Simulation summary

## Pb3ZrTi2O9 [Cmm2], +2.25% shear, axes [010] and [100]
r2SCAN+rVV10 results
calculated minimum direct band gap: 3.267 eV

## Zn2Hg2S3Se [Pmm2], uniaxial strain ε = +0.8% along [100]
PBE+D3(BJ) results
calculated minimum direct band gap: 0.268 eV

## CdZnSeTe [P3m1]
SevenNet-l3i5 (machine-learned potential) results
volume: 29.8 A^3/atom

## GaAlNAs [Pmm2], +1.5% (001) biaxial strain
DFT-PBE results
lattice parameter a: 3.574 angstrom
b-axis lattice constant: 3.733 angstrom
c lattice constant: 5.030 angstrom
ρ_calc: 4.594 g/cm³
mean nearest-neighbour distance: 2.125 angstrom
minimum distance from As to its nearest neighbors: 2.393 angstrom

## InGaAl2Sb4 [Cm], +1% strain along [001], no Poisson relaxation
DFT-PBEsol results
energy difference ΔE with respect to the unstrained lattice: 0.681 meV atom⁻¹
uniaxial stress σ (positive in tension): 0.921 GPa

## 3C-aluminium nitride, +1.5% strain along [111], no Poisson relaxation
DFT (r2SCAN) results
energy difference ΔE with respect to the unstrained lattice: 3.360 meV atom⁻¹
uniaxial stress σ (positive in tension): 7.003 GPa

## full-Heusler VFe2Al
DFT-PBE results
remark: doubtful
DOS near EF (about ±0.2 eV): 0.082 states/eV per atom

## CsCaI2Br [Pmmm], ε_biax = +2% in the (001) plane, all other strains zero
DFT (r2SCAN) results
calculated minimum direct band gap: 4.289 eV

## GeSi2 [P-3m1], uniaxial strain ε = -2.4% along [1-100]
Tersoff (force field) results
volume: 20.6 A^3/atom

## La2WO6 [P212121], +2% uniaxial strain along [010]
SevenNet-0 (machine-learned potential) results
energy difference ΔE with respect to the unstrained lattice: 2.029 meV atom⁻¹
uniaxial stress σ (positive in tension): 2.147 GPa

## CoAuCu [P3m1]
MACE-MPA-0 (machine-learned potential) results
formation energy from the elements: 0.23 eV/atom

## Sn2CO2 [I-4m2]
PBE+D3(BJ) results
frequency of the lowest Γ-point optical mode (negative values denote imaginary frequencies): 89.19 cm-1

## Si5GeN8 [Pm], +1% biaxial strain in the (001) plane
DFT-PBE results
maximum first-shell bond length around silicon: 1.778 angstrom
perpendicular strain ε⊥ along the (001) normal: -0.713 %

## wurtzite GaP [P63mc], +1.5% uniaxial strain along [1-100]
WC results
harmonic mean of the directional hole effective masses: 0.254 m₀
experiment: unstrained GaP (zincblende, F-43m): hole mass = 0.5 m_e (300 K)

## FePtNi6 [Pmm2], +1.5% biaxial strain in the (001) plane
PET-OMat-S (machine-learned potential) results
energy difference ΔE with respect to the unstrained lattice: 5.127 meV atom⁻¹
mean in-plane normal stress in the tension-positive convention: 4.643 GPa

## MgPb3O4 [I4mm]
DFT (LDA) results
CBM effective mass: 0.49 m₀

## Mg7ZnO8 [P2/m], +2.4% shear, axes [100] and [010]
DFT-PBEsol results
energy difference ΔE with respect to the unstrained lattice: 2.060 meV atom⁻¹
shearing stress: 2.937 GPa

## RuCoIr2Si8 [P4mm]
MACE-MPA-0 (machine-learned potential) results
remark: without LO-TO splitting
ω_max(Γ): 361 cm-1

## SnPb2Ge3 [I-4m2], -0.75% biaxial strain in the (001) plane
DFT-PBE results
DOS near EF (about ±0.2 eV): 0.155 states/eV per atom
energy difference ΔE with respect to the unstrained lattice: 0.619 meV atom⁻¹
mean in-plane normal stress in the tension-positive convention: -0.418 GPa

## CoPt3Cu3 [Imm2], +2.25% (001) biaxial strain
SevenNet-l3i5 (machine-learned potential) results
volume: 13.8 A^3/atom

## MnFeNi2 [Imm2], +1% (001) biaxial strain
MACE-MPA-0 (machine-learned potential) results
energy difference ΔE with respect to the unstrained lattice: 1.861 meV atom⁻¹
mean in-plane normal stress in the tension-positive convention: 2.479 GPa

## ScGaN2 [R-3m], -0.5% biaxial strain in the (10-10) plane
DFT-PBE results
lattice parameter a: 3.147 angstrom
c lattice constant: 14.88 angstrom
ρ_calc: 5.596 g/cm³
mean nearest-neighbour distance: 2.176 angstrom
minimum distance from N to its nearest neighbors: 2.162 angstrom
maximum first-shell bond length around nitrogen: 2.229 angstrom

## Ge2Si3 [C2/m], -2% biaxial strain in the (001) plane
TASK results
calculated minimum direct band gap: 1.420 eV

## NaLaZr2O6 [Fm-3m]
DFT-PBEsol results
formation energy from the elements: -3.11 eV/atom